Simulation summary

| compound | space group | case | experimental value | method | result |
|---|---|---|---|---|---|
| Hf2ZrNi4Bi4 | I-42m | at 600 K | - | r2SCAN meta-GGA | median free path ℓ of the phonons that carry heat 46 nm; median velocity of the phonons responsible for heat conduction 2.1 km s⁻¹; median heat-carrier lifetime 21 ps |
| stenonite (Sr2Al(CO3)F5) | - | - | - | r2SCAN meta-GGA | centroid of the Sr-projected phonon DOS 138 cm⁻¹; centroid of the Al-projected phonon DOS 463 cm⁻¹; centroid of the C-projected phonon DOS 1018 cm⁻¹; centroid of the O-projected phonon DOS 517 cm⁻¹; centroid of the F-projected phonon DOS 310 cm⁻¹ |
| MgGeO3 ilmenite | - | - | - | r2SCAN meta-GGA | root-mean-square displacement of Mg along one axis at 298 K 0.068 Å; root-mean-square displacement of Ge along one axis at 298 K 0.053 Å; root-mean-square displacement of O along one axis at 298 K 0.064 Å |
| Rb2S2 | P-62m | electrons | - | HSE06 with spin–orbit coupling | thermoelectric power (TEP) at 600 K with doping of 1e+18 per cubic centimetre -551 μV/K; thermoelectric power (TEP) at 600 K with doping of 1e+19 per cubic centimetre -354 μV/K; thermoelectric power (TEP) at 600 K with doping of 1e+20 per cubic centimetre -175 μV/K; thermoelectric power (TEP) at 600 K with doping of 1e+21 per cubic centimetre -80 μV/K |
| SrGd2O4 | Fd-3m | at 300 K | - | r2SCAN meta-GGA | κ_lat 12 W/mK; lattice thermal conductivity κ_pure of isotopically pure material 12 W/mK; κph with boundary scattering for 100 nm grains 5.4 W/mK; thermal diffusivity α (lattice only) 5.8 mm²/s; isochoric heat capacity per unit volume 2.03 MJ/(m³ K); specific-heat-weighted anharmonic phonon linewidth in percent of frequency 2.0 |
| quartz (SiO2) | P3_221 | at 300 K | thermal conductivity = 8.8 W/(m K) (quartz, 283 K) | r2SCAN meta-GGA | κ_lat 6.4 W/mK; lattice thermal conductivity κ_pure of isotopically pure material 6.5 W/mK; κph with boundary scattering for 100 nm grains 5.2 W/mK; thermal diffusivity α (lattice only) 3.3 mm²/s; isochoric heat capacity per unit volume 1.94 MJ/(m³ K); specific-heat-weighted anharmonic phonon linewidth in percent of frequency 1.8 |
| Zr4C2SbSe | P-6m2 | - | - | r2SCAN meta-GGA | plasma energy ħω_p along a 4.3 eV; plasma energy along the c axis 2.2 eV |
| CsRb2SiF7 | P4/mbm | - | - | r2SCAN meta-GGA | centroid of the Cs-projected phonon DOS 64 cm⁻¹; centroid of the Rb-projected phonon DOS 83 cm⁻¹; centroid of the Si-projected phonon DOS 562 cm⁻¹; centroid of the F-projected phonon DOS 311 cm⁻¹ |